Simulation summary

At the GGA-PBEsol level, Ca4Mg (I4/m) shows a density of states within about 0.2 eV of the Fermi level of 1.205 states/eV per atom. According to HSE, a (110)-oriented surface of tetragonal CoPdNi2 (P4/mmm) (7.3 Å thin film) (remark: doubtful: the run may have ended in a false, metastable or unconverged electronic or spin state) has a density of states within about 0.2 eV of the Fermi level of 0.230 states/eV per atom, a spin polarisation near the Fermi level of -10.85 % and a largest spin moment on one atom of 2.281 μB. According to r²SCAN, the (010) surface of YRh2Bi2 (Pmmn) (9.5 Å film) has a density of states within about 0.2 eV of the Fermi level of 0.525 states/eV per atom. At the GGA-PBEsol level, Co4Ni (I4/m) shows a density of states within about 0.2 eV of the Fermi level of 1.057 states/eV per atom, a spin polarisation near the Fermi level of -70.24 % and a largest spin moment on one atom of 1.614 μB. At the GGA-PBEsol level, a (101)-oriented surface of tetragonal Sn4SbAs2 (I-42m) (15.7 Å thin film) shows a density of states within about 0.2 eV of the Fermi level of 0.411 states/eV per atom. According to GGA-PBEsol, hexagonal InSn (P-6m2) has a density of states within about 0.2 eV of the Fermi level of 0.487 states/eV per atom and a mean Fermi velocity of 12.55 10⁵ m/s. According to BEEF-vdW, a (100)-oriented surface of tetragonal V5GaAl2 (I4/mmm) (9.1 Å thin film) has a density of states within about 0.2 eV of the Fermi level of 0.915 states/eV per atom. At the r²SCAN+D3(BJ)-ATM+SOC level, a (11-20)-oriented surface of hexagonal V4GeSiN2 (P-6m2) (5.9 Å thin film) shows a density of states within about 0.2 eV of the Fermi level of 0.887 states/eV per atom. According to r²SCAN, a (010)-oriented surface of monoclinic Zr2NiGe2 (C2/m) (7.9 Å thin film) has a density of states within about 0.2 eV of the Fermi level of 0.729 states/eV per atom. At the BLYP level, a (110)-oriented surface of tetragonal MgLa2Y (P4mm) (10.4 Å thin film) shows a density of states within about 0.2 eV of the Fermi level of 1.434 states/eV per atom. At the LDA level, a (0001)-oriented slab of Pt3Zn2 (film thickness ~11 Å, {111}-oriented with respect to the parent cubic axes) shows a density of states within about 0.2 eV of the Fermi level of 0.495 states/eV per atom. At the HSE level, a (110)-oriented surface of tetragonal Hf3TaRh2 (P4/mmm) (9.2 Å thin film) shows a density of states within about 0.2 eV of the Fermi level of 0.447 states/eV per atom. According to r²SCAN, the (110) surface of VMoFe2 (P4/mmm) (3.9 Å film) (remark: doubtful) has a density of states within about 0.2 eV of the Fermi level of 0.756 states/eV per atom, a spin polarisation near the Fermi level of -33.00 % and a largest spin moment on one atom of 2.465 μB. At the GGA-PBEsol level, a (11-20)-oriented surface of trigonal RhCo3Ni2 (P3m1) (3.8 Å thin film) shows a density of states within about 0.2 eV of the Fermi level of 1.460 states/eV per atom, a spin polarisation near the Fermi level of -59.32 % and a largest spin moment on one atom of 1.994 μB. According to GGA-PBEsol, the (110) surface of Hf3Mn2Pd (P4/mmm) (6.7 Å film) has a density of states within about 0.2 eV of the Fermi level of 1.079 states/eV per atom, a spin polarisation near the Fermi level of -32.42 % and a largest spin moment on one atom of 1.995 μB. At the r²SCAN+SOC level, a (010)-oriented surface of orthorhombic WMoGe2Si2 (Amm2) (4.6 Å thin film) (remark: doubtful) shows a density of states within about 0.2 eV of the Fermi level of 0.570 states/eV per atom. According to HSE, a (10-10)-oriented slab of Ca2YGa6 (t_film ≈ 13 Å, surface ∥ parent {11-20}_hex, Cd replacing the outermost Ca) has a density of states within about 0.2 eV of the Fermi level of 0.424 states/eV per atom. At the r²SCAN level, a (110)-oriented surface of cubic V2Al3 (P4132) (9.4 Å thin film) shows a density of states within about 0.2 eV of the Fermi level of 0.680 states/eV per atom. According to r²SCAN+rVV10, the (0001) surface of Mg2In3 (R-3m) (12.2 Å film) has a density of states within about 0.2 eV of the Fermi level of 0.504 states/eV per atom. According to r²SCAN, a (110)-oriented surface of CsCl-type TiRu (10.8 Å thin film) has a density of states within about 0.2 eV of the Fermi level of 0.618 states/eV per atom. According to r²SCAN+SOC, a (110)-oriented surface of cubic TiRuRhZn (F-43m) (6.4 Å thin film) has a density of states within about 0.2 eV of the Fermi level of 0.561 states/eV per atom. At the r²SCAN level, a (010)-oriented surface of monoclinic Ta3WMo (C2/m) (6.8 Å thin film) shows a density of states within about 0.2 eV of the Fermi level of 0.891 states/eV per atom. According to SG4, a (010)-oriented surface of monoclinic RuBiAs (P21/c) (9.7 Å thin film) has a density of states within about 0.2 eV of the Fermi level of 0.475 states/eV per atom. At the HISS level, a (11-20)-oriented surface of trigonal Sc3Sb2S (P-3m1) (3.9 Å thin film) shows a density of states within about 0.2 eV of the Fermi level of 0.437 states/eV per atom.